{"compound": "CaPdRuGe2", "space_group": "I-4m2", "method": "HSE06", "bulk modulus [GPa]": 111}
{"compound": "FrCsBaSrF6", "space_group": "F-43m", "method": "PBEsol", "Γ-point frequency of the computational cell's topmost phonon branch [cm-1]": 431.4}
{"compound": "HfTa2Zr3N6", "space_group": "P-6m2", "method": "PBEsol", "volume [Å³ per atom]": 11.2}
{"compound": "K2Sn2Se5S", "space_group": "P1", "method": "HSE06", "calculated electronic band gap [eV]": 1.91}
{"compound": "Ag8Al", "space_group": "I4/mmm", "system": "under biaxial strain of +3% in the (110) plane", "method": "SevenNet-l3i5 (machine-learned potential)", "E_strain [meV atom⁻¹]": 4.993, "direction-averaged in-plane stress σip (positive for tension) [GPa]": 1.326}
{"compound": "LiCdSb", "space_group": "F-43m", "method": "r2SCAN+D3(BJ)", "calculated minimum vertical band gap [eV]": 0.864}
{"compound": "wurtzite cadmium(II) sulfide", "space_group": "P6_3mc", "system": "uniaxial strain ε = +2% along [0001]", "method": "PBEsol", "E_strain [meV atom⁻¹]": 2.054, "σ_uniaxial (tensile > 0) [GPa]": 1.366}
{"compound": "Mn3HgS2Se2", "space_group": "R3m", "method": "r2SCAN", "remark": "not the ground state", "maximum atom-resolved spin moment [μB]": 4.545}
{"compound": "Hf2InAlC", "space_group": "P4/mmm", "method": "r2SCAN", "volume [Å³ per atom]": 16.9}
{"compound": "NbNi2Mg", "space_group": "P4/mmm", "method": "LDA (VWN)", "calculated electronic band gap [eV]": 0.00}
{"compound": "RbLi2Sb", "space_group": "R-3m", "method": "mBEEF", "volume [Å³ per atom]": 29.6}
{"compound": "Ag3BiS2Te2", "space_group": "C2", "method": "r2SCAN", "volume [Å³ per atom]": 29.1}
{"compound": "Fe2PtPd", "space_group": "P4/mmm", "method": "PBEsol", "magnetization M [μB/atom]": 1.63}
{"compound": "ScZrV2Sb2", "space_group": "I4mm", "method": "PET-OMAD-S (machine-learned potential)", "volume [Å³ per atom]": 18.7}
{"compound": "BaAg2GaGe", "space_group": "I-4m2", "method": "LDA+SOC", "calculated electronic band gap [eV]": 0.00}
{"compound": "Lu2B2O4SeS", "space_group": "Cm", "method": "r2SCAN", "volume [Å³ per atom]": 17.9}